Simulation summary

1. aqueous [Cu(C2H3N3)2]⁺, linear, singlet, ligand bound by 2 ring N, protonated at ring N ×2; ligand, in any protonation state: 1,2,4-triazole: ωB97M-V/SMD//B3LYP-D4 with no outer waters E_HOMO -9.615 eV, LUMO level (possibly a diffuse orbital) 0.879 eV, implicit-solvent free energy of solvation -244.2 kJ/mol, dipole moment relative to the centre of mass 5.13 D
2. bare a-Al2O3, HfCl4 adsorbed on a full inhibitor layer of (dimethylamino)trimethylsilane (bound by SiMe3(NMe2) → SiC4H12N* + CH3*; 0.9 per nm²), in-plane cell area 1.11 nm²: transition-state theory on ωB97M-V//r2SCAN+rVV10 (remark: not checked against measurements; one patch of a glass that a learned potential made; with estimated vibrations) Arrhenius Ea for molecular desorption at 250 °C 2.70 eV, log10 of the first-order rate constant for molecular desorption in s⁻¹ at 150 °C -13.5, log10 of the first-order rate constant for molecular desorption in s⁻¹ at 250 °C -7.4, log10 of the first-order rate constant for molecular desorption in s⁻¹ at 350 °C -3.2
3. the reaction 2 Ni(tmeda)Cl2(g) + 7 Al(CH3)3(g) → Ni2Al3(s) + 4 Al(CH3)2Cl(g) + 2 tmeda(g) + 13 CH3(g), tmeda: tetramethylethylenediamine: RPBE//rev-vdW-DF2 (remark: this method missed its lab check, putting depositions too far uphill) ΔEel for the reaction 14.76 eV, ΔG_rxn (200 °C, each gas at 1 bar) 6.70 eV, ΔG_rxn (300 °C, each gas at 1 bar) 5.28 eV, ΔG_rxn (400 °C, each gas at 1 bar) 3.88 eV
4. amorphous InGaZnO4 of low density (5.24 g/cm³), In atom (bonded to 6 O; to 5 O without the defect; 2.72 Å from the defect) at interstitial H (charge +1; as a hydroxyl; nearest metals Zn at 2.4 Å, Zn at 2.4 Å, In at 2.7 Å, In at 2.7 Å and In at 2.7 Å): HSE06 on r2SCAN geometries (remark: such values missed their lab check, which had only other elements; a learned potential made the glass) quadrupole coupling constant C_Q of ¹¹⁵In 202 MHz